1. 1T-VSeS (#156): r2SCAN+rVV10 average V Bader charge 1.49 e, average Se Bader charge -0.64 e, average S Bader charge -0.85 e
2. BaAl2 (#74): DFT-r2SCAN interband ε_2 at 0.5 eV 23, interband ε_2 at 0.75 eV 19, interband ε_2 at 1 eV 21, interband ε_2 at 1.25 eV 30, interband ε_2 at 1.5 eV 33, interband ε_2 at 2 eV 27
3. CoGa2 (#63): DFT-r2SCAN cell volume per atom 13.5 Å³ per atom
4. CsK2YbCr2O8 (Cm): r2SCAN+U cell volume per atom 16.7 Å³ per atom
5. Cs4MnGe3Br12 (#229): r2SCAN+U+rVV10 enthalpy of formation -1.32 eV/atom
6. Y2FeGaC (P4/mmm): DFT-r2SCAN g(E_F) 0.42 per eV per atom
7. CuAg9Au2 (#2): DFT-r2SCAN shortest Cu–Au bond length 2.79 Å, Ag–Ag nearest-neighbor distance 2.82 Å, shortest Ag–Au bond length 2.83 Å
8. La3Zn2In (#123): DFT-r2SCAN single-crystal elastic constant C11 67.6 GPa, single-crystal elastic constant C12 39.5 GPa, single-crystal elastic constant C13 40.7 GPa, single-crystal elastic constant C33 66.2 GPa, single-crystal elastic constant C44 34.3 GPa, single-crystal elastic constant C66 35.4 GPa
9. CuF2·2H2O (#12): r2SCAN+U+rVV10 Cu 3d orbital occupancy per atom 9.1, centre of gravity of the occupied Cu 3d states with respect to the top of the valence band -2.49 eV, O 2p orbital occupancy per atom 5.1, centre of gravity of the occupied O 2p states with respect to the top of the valence band -3.66 eV, H 1s orbital occupancy per atom 0.3, centre of gravity of the occupied H 1s states with respect to the top of the valence band -6.76 eV
10. C16H24Br2O8 (P-1): r2SCAN+rVV10 energy separation between the two highest valence bands 0.87 eV
11. monoclinic cesium tin chloride: r2SCAN+rVV10 single-crystal elastic constant C11 25.5 GPa, single-crystal elastic constant C12 7.0 GPa, single-crystal elastic constant C13 9.6 GPa, single-crystal elastic constant C22 17.9 GPa, single-crystal elastic constant C23 8.5 GPa, single-crystal elastic constant C33 20.1 GPa
12. Mg4Pt2AlGe (#187): DFT-r2SCAN single-crystal elastic constant C11 214 GPa, single-crystal elastic constant C12 97.1 GPa, single-crystal elastic constant C13 32.5 GPa, single-crystal elastic constant C33 165 GPa, single-crystal elastic constant C44 55.5 GPa
13. SrGa2O4 (P21/c): DFT-r2SCAN Ga 4s orbital occupancy per atom 0.5, centre of gravity of the occupied Ga 4s states with respect to the top of the valence band -4.89 eV, Ga 4p orbital occupancy per atom 0.8, centre of gravity of the occupied Ga 4p states with respect to the top of the valence band -2.74 eV, O 2p orbital occupancy per atom 5.1, centre of gravity of the occupied O 2p states with respect to the top of the valence band -1.51 eV
14. Na2N2O3·H2O (#57): DFT-r2SCAN electron mass parallel to the b-axis 5.2 m_0, effective mass of electrons along the crystallographic c axis 6.7 m_0, effective mass of electrons along the crystallographic a axis 29 m_0
15. NiPt2Ag (R-3m): DFT-r2SCAN unscreened intraband plasma energy 6.99 eV, minimum unscreened ħω_p over polarizations 5.48 eV, first (lowest) plasmon energy 22.83 eV, quasi-static Q_LSPR (−ε_1/ε_2) at 633 nm 0.65, absorptance averaged over the solar spectrum in the opaque limit 29 %, visible light transmittance of a 10 nm film 27 %
16. YCuS2 (#113): DFT-r2SCAN DOS effective mass m_d* of the conduction band 0.46 m_0, 300 K effective density of conduction-band states N_C 7.9e+18 per cm³, energy separation between the two lowest conduction bands 0.11 eV, hole mass 1.3 m_0, hole DOS mass m_dh 1.6 m_0, effective density of states for holes at T = 300 K 5.1e+19 per cm³
17. D022-ScAl3 (I4/mmm): DFT-r2SCAN ρλ along the worst axis 11.0 ×10⁻¹⁶ Ω m²
18. L21 LuAu2In: DFT-r2SCAN unscreened intraband plasma energy 6.81 eV, first (lowest) plasmon energy 12.21 eV, quasi-static Q_LSPR (−ε_1/ε_2) at 633 nm 1.9, absorptance averaged over the solar spectrum in the opaque limit 25 %, visible light transmittance of a 10 nm film 36 %, average imaginary part of the interband relative permittivity (800–2500 nm) 38
19. ordered Cs0.5K1.5S (#115): r2SCAN+rVV10 electron band mass 0.38 m_0
20. Na2Co2F7 (#12): r2SCAN+U shifted to the HSE06 gap calculated onset energy in excess of the band gap E_g 0.61 eV, direct-transition absorption onset at α = 10 × 10⁴ cm⁻¹ 2.39 eV, optical absorption coefficient for vertical transitions at a wavelength of 589 nm 0.00 per μm, ideal solar cell efficiency for a 0.5 μm thick absorber with direct absorption only 12.7 %
21. BaPd5Bi3 (#63): DFT-r2SCAN ω_p 2.88 eV, root-mean-square Fermi velocity 4.12 ×10⁵ m/s, ρλ 26.8 ×10⁻¹⁶ Ω m², minimum unscreened plasma frequency 2.38 eV, largest intraband plasma frequency 3.41 eV, ρ_0λ along the best axis 21.0 ×10⁻¹⁶ Ω m²
22. Zr2PS (R3m): DFT-r2SCAN zirconium 4d density of states at the Fermi energy per eV per zirconium atom 1.12, phosphorus 3p density of states at the Fermi energy per eV per phosphorus atom 0.14, sulfur 3p density of states at the Fermi energy per eV per sulfur atom 0.086
23. LiSm2FeO6 (#148): r2SCAN+U cell volume per atom 10.7 Å³ per atom
24. Pt5GaBi (#123): DFT-r2SCAN real relative permittivity (n² − k²) at 633 nm -5.5, absorptive part ε_2 of the complex permittivity for 633 nm light 33